Calculated properties

Q: What does HSE06 on r2SCAN geometries give for a Zn atom (bonded to 5 O at 1.99 to 2.20 Å) in amorphous InGaZnO4 (cooled at 270 K/ps) (defect-free, quenched sample 7) (remark: such values missed their lab check; a learned potential made the glass)?
A: The nuclear quadrupole coupling constant C_Q of ⁶⁷Zn is 22.4 MHz.